{"formula": "m-ZrO₂", "case": "silicon at the zirconium position paired with titanium at the zirconium position (SiZr–TiZr), charge 0", "xc": "r2SCAN", "remark": "such values missed their lab check", "defect-induced change in the 1s binding energy of one oxygen atom 1.1 Å from the center of the defect (initial-state model, relative to the perfect crystal) [eV]": 0.61, "defect-induced change in the 1s binding energy of one oxygen atom 1.4 Å from the center of the defect (initial-state model, relative to the perfect crystal) [eV]": 0.50, "defect-induced change in the 1s binding energy of one oxygen atom 2.3 Å from the center of the defect (initial-state model, relative to the perfect crystal) [eV]": 0.48, "defect-induced change in the 1s binding energy of one oxygen atom 2.4 Å from the center of the defect (initial-state model, relative to the perfect crystal) [eV]": -0.07, "defect-induced change in the 1s binding energy of one oxygen atom 2.6 Å from the center of the defect (initial-state model, relative to the perfect crystal) [eV]": 0.50, "defect-induced change in the 1s binding energy of one oxygen atom 2.7 Å from the center of the defect (initial-state model, relative to the perfect crystal) [eV]": 0.40}